Simulation summary

[PBE] SnCuAs2(110) (space group I-42d, no. 122), 4.1-Å-thick slab: surface energy per unit area = 0.53 J/m²
[PET-MAD-S 1.6 (machine-learned potential)] δ-WN (space group P-6m2), (11-20) surface, 7.1 Å film: surface energy per unit area = 1.97 J/m²
[PBEsol] MgCdS2 (space group P3m1), (11-20) surface, 4.1 Å film: surface energy per unit area = 0.44 J/m²
[rigid-ion Morse (force field)] Sc2O3 (space group C2/m), (100) surface, 5.6 Å film: surface energy per unit area = 1.48 J/m²